Calculated properties

compound; symmetry; case; method; remark; result
Ag3InSe2; Pmmm; on the lattice of InNa3Se2; DFT-LDA; doubtful: the k-mesh, or the interpolation on it, may be too coarse; DOS within ~0.2 eV of EF 0.349 states/eV per atom
MoReS2Te2; -; nanosheet, +1.2% uniaxial strain along a shortest lattice vector; DFT (PBEsol); -; "DOS within ~0.2 eV of EF 0.528 states/eV per atom; E_strained − E_unstrained 1.303 meV/atom; 2D uniaxial stress σ (positive in tension) 1.076 N/m"
PtPd3SiGe3; Pm; -; DFT (PBEsol); -; DOS within ~0.2 eV of EF 0.265 states/eV per atom
Ag2Mg; Fd-3m; on the lattice of MgCu2; vdW-DF; -; DOS within ~0.2 eV of EF 0.394 states/eV per atom